First-principles data

Pb4SSeTe2 [P-1] | DFT (PBEsol) | lattice constant a 4.399 Å | lattice constant b 7.612 Å | lattice constant c 7.618 Å | density 8.251 g/cm³ | mean distance to the nearest neighbour 3.049 Å | mean distance from Pb to its 6 nearest neighbours 3.113 Å
NbAsP [C2/m, no. 12], neutral phosphorus on the arsenic site, 36-atom cell, from the pure elements | DFT (PBEsol) | formation energy -0.3 eV